Calculated properties

OsP6O12 (R-3) by r²SCAN+D3(BJ) → E_form -1.52 eV/atom
LaFAt2 (R3m) by r²SCAN+D3(BJ) → E_form -2.75 eV/atom